| Formula | Space group | System | Functional | Remark | Interstitial H migration barrier along the lowest-energy path [eV] |
|---|---|---|---|---|---|
| 6H-SrMnO3 | P63/mmc | - | r2SCAN+U (on a learned potential's structures, which DFT didn't relax again where its forces were small, with any size correction from that potential's own relaxations) | - | 0.53 |
| tetragonal LaVO4 | I41/amd | ion: H, by: interstitial, directions: 1 | r2SCAN (on a learned potential's structures, which DFT didn't relax again where its forces were small, with any size correction from that potential's own relaxations) | here with no correction for the supercell's size | 0.36 |
| Zr2MoO6 | P-1 | - | r2SCAN+U (on a learned potential's structures, which DFT didn't relax again where its forces were small, with any size correction from that potential's own relaxations) | - | 0.92 |
| α-MoO3 | Pnma | ion: H, by: interstitial, directions: 1 | r2SCAN+U (on a learned potential's structures, which DFT didn't relax again where its forces were small, with any size correction from that potential's own relaxations) | here with no correction for the supercell's size | 0.09 |
| Li2O4W | Fd-3m | ion: H, by: interstitial, directions: 1 | r2SCAN (on a learned potential's structures, which DFT didn't relax again where its forces were small, with any size correction from that potential's own relaxations) | - | 0.14 |